First-principles data

According to EV93, SnCdPb2S4 (space group #44) has a density of states within about 0.4 eV of the Fermi level of 0.036 states/eV per atom.